Calculations on MnZnTiO4 (space group Imma) (+0.75% uniaxial strain along [001]) with PBE yield a lattice constant a of 5.990 Å, a lattice constant b of 5.996 Å, a lattice constant c of 8.885 Å, a density of 4.832 g/cm³, a mean distance to the nearest neighbour of 2.013 Å and a shortest distance from O to its first shell of neighbours of 1.993 Å.